{"formula": "α-ThSi2-type LaSi2", "sg": "No. 141", "xc": "DFT-r2SCAN", "ΔHf [eV/atom]": -0.69, "lab value": "formation enthalpy -183 kJ/mol (298 K)"}